trigonal LaGeTaO6 [No. 163] | LDA | effective mass of electrons 1.02 mₑ
rhombohedral Sn4PbSeTe4 [No. 160] | HSE06 | effective mass of electrons 0.18 mₑ
trigonal CsK2YNb2O8 [No. 164] | r2SCAN | effective mass of electrons 1.02 mₑ
orthorhombic FeAs2O [No. 26] | r²SCAN+D3(BJ) | effective mass of electrons 0.52 mₑ
hexagonal Fr3TeSe [No. 174] | r²SCAN+rVV10 (remark: doubtful) | effective mass of electrons 0.48 mₑ
triclinic BeZnI3Br [No. 1] | r²SCAN+D3(BJ) | effective mass of electrons 0.83 mₑ
tetragonal CsKTe [No. 131] | SG4 | effective mass of electrons 0.33 mₑ
ScInTe3 [P21/m] | r²SCAN+D3(BJ)+SOC | effective mass of electrons 0.55 mₑ
orthorhombic LaLuSe3 [No. 62] | r2SCAN | effective mass of electrons 1.12 mₑ
SrRuZnH6 [R3m] | PBEsol | effective mass of electrons 0.80 mₑ
rhombohedral Ga6AlN7 [No. 160] | PBEsol | effective mass of electrons 0.18 mₑ
tetragonal Rb2PoI6 [No. 87] | LDA | effective mass of electrons 0.55 mₑ
tetragonal GaAl4N2P3 [No. 119] | r2SCAN (remark: doubtful: the gap is so narrow that the bands may be inverted) | effective mass of electrons 0.15 mₑ
tetragonal LaY2O4I [No. 123] | r²SCAN+D3(BJ)-ATM | effective mass of electrons 0.83 mₑ
AsPO4 [Cmcm] | r2SCAN | effective mass of electrons 1.34 mₑ
Pb5SSe3Te [R3m] | r2SCAN (remark: doubtful) | effective mass of electrons 0.16 mₑ